First-principles data

Calculations on monoclinic LaScBr4Cl2 [No. 6] (+0.75% [001] uniaxial strain) with PW91 yield an electron effective mass m* of 1.89 m_0.

Calculations on rhombohedral Zn2SnGeO6 [No. 146] ((0001)-plane biaxial strain: +0.75%) with DFT-PBE yield an electron effective mass m* of 0.19 m_0.

Calculations on tetragonal SnZnO2 [No. 99] with DFT-r2SCAN yield an electron effective mass m* of 0.53 m_0.

Calculations on monoclinic InGaSTe [No. 6] ((001)-plane biaxial strain: +2.4%) with AM05 (remark: doubtful: the k-points may have missed a band edge, or a crossing of bands) yield an electron effective mass m* of 0.39 m_0.

Calculations on orthorhombic Mg2Cd3O5 [No. 44] with optB88-vdW yield an electron effective mass m* of 0.17 m_0.

With DFT-PBEsol, we obtain for θ-Al2O3 [C2/m] (-3% biaxial strain in the (001) plane, other dimensions held) an electron effective mass m* of 0.40 m_0.

Calculations on trigonal HfSnS4 [No. 164] (-1.6% [11-20] uniaxial strain) with DFT-r2SCAN (remark: doubtful) yield an electron effective mass m* of 0.46 m_0.

Calculations on a sheet of PtS2 (+2% biaxial strain in its plane) with PBE+SOC yield an electron effective mass m* of 0.41 m_0.

Calculations on rhombohedral YZnGaO4 [No. 160] ((10-10)-plane biaxial strain: -0.8%) with BLYP yield an electron effective mass m* of 0.37 m_0.

Calculations on orthorhombic ScYAl2O6 [No. 44] with DFT-PBEsol yield an electron effective mass m* of 1.40 m_0.

Calculations on monoclinic NbSe2Br2 [No. 12] ((001)-plane biaxial strain: +3.6%) with DFT-PBE yield an electron effective mass m* of 0.57 m_0.

Calculations on tetragonal Pb2MoWO8 [No. 82] (-2% [110] uniaxial strain) with DFT-PBE (remark: doubtful) yield an electron effective mass m* of 1.27 m_0.

Experiment gives unstrained CrSi2 (C40, P6222) an electron mass of 20.2 m_e (density-of-states). Calculations on CrSi2 [P6422] (+2.4% uniaxial strain along [0001], other dimensions held) with DFT-PBE yield an electron effective mass m* of 0.86 m_0.

With PBE+D3(BJ), we obtain for orthorhombic Al2AsPO8 [No. 16] ((100)-plane biaxial strain: -2.4%, cell clamped out of plane) an electron effective mass m* of 0.65 m_0.

With DFT-r2SCAN, we obtain for orthorhombic Ba3SrZr2O8 [No. 38] (remark: doubtful) an electron effective mass m* of 0.55 m_0.

Calculations on TiGeO4 [P-421m] with DFT-r2SCAN yield an electron effective mass m* of 1.50 m_0.